{"compound": "beta-As2Te3", "system": "-4.5% uniaxial strain along [0001], other dimensions held", "method": "HSE06+D3(BJ)", "strain energy [meV per atom]": 14.86, "uniaxial normal stress (compression negative) [GPa]": -4.238}
{"compound": "Fr2CuAgTiS4", "space_group": "C222, No. 21", "system": "-1% uniaxial strain along [010]", "method": "GGA-PBEsol", "strain energy [meV per atom]": 0.312, "uniaxial normal stress (compression negative) [GPa]": -0.409}
{"compound": "hexagonal La2O3", "system": "+3% uniaxial strain along [11-20]", "method": "PET-OMAD-S (machine-learned potential)", "remark": "doubtful: it relaxed to a cell whose proportions differ from the given one's by over 8%", "strain energy [meV per atom]": 7.820, "uniaxial normal stress (compression negative) [GPa]": 3.080}
{"compound": "TaAs", "space_group": "I41md", "system": "+3% shear strain between [001] and [110]", "method": "r²SCAN", "strain energy [meV per atom]": 4.286, "τ_shear [GPa]": 2.695}
{"compound": "B2PAs", "space_group": "P-4m2, No. 115", "system": "-2.4% uniaxial strain along [100]", "method": "PET-MAD-S 1.6 (machine-learned potential)", "strain energy [meV per atom]": 7.425, "uniaxial normal stress (compression negative) [GPa]": -8.220}
{"compound": "hexagonal BN", "system": "+3% shear strain between [0001] and [1-100]", "method": "rVV10", "strain energy [meV per atom]": 0.125, "τ_shear [GPa]": 0.144}
{"compound": "BiSbSTeSe", "space_group": "Cm, No. 8", "system": "+2% biaxial strain in the (100) plane", "method": "PET-OMat-S+D3(BJ) (machine-learned potential)", "strain energy [meV per atom]": 4.412, "average in-plane stress (σxx + σyy)/2 (tensile > 0) [GPa]": 1.241}
{"compound": "ordered Sc0.25Al0.75N", "space_group": "R3m, No. 160", "system": "+1.5% biaxial strain in the (0001) plane", "method": "r²SCAN", "strain energy [meV per atom]": 6.589, "average in-plane stress (σxx + σyy)/2 (tensile > 0) [GPa]": 6.026}
{"compound": "Ca3As2P", "space_group": "P-62m, No. 189", "system": "+1.5% uniaxial strain along [0001], other dimensions held", "method": "SevenNet-0 (machine-learned potential)", "strain energy [meV per atom]": 1.294, "uniaxial normal stress (compression negative) [GPa]": 1.044}
{"compound": "YbHgSn", "space_group": "P63mc", "system": "+2% biaxial strain in the (0001) plane, other dimensions held", "method": "GGA-PBEsol", "strain energy [meV per atom]": 9.230, "average in-plane stress (σxx + σyy)/2 (tensile > 0) [GPa]": 2.829}
{"compound": "RaSr2Se3", "space_group": "P-3m1, No. 164", "system": "-1% biaxial strain in the (11-20) plane", "method": "PET-MAD-S 1.6 (machine-learned potential)", "strain energy [meV per atom]": 1.718, "average in-plane stress (σxx + σyy)/2 (tensile > 0) [GPa]": -0.833}
{"compound": "Zn3SSeTe", "space_group": "Cm", "system": "+2.25% shear strain between [001] and [010]", "method": "r²SCAN", "strain energy [meV per atom]": 1.505, "τ_shear [GPa]": 0.916}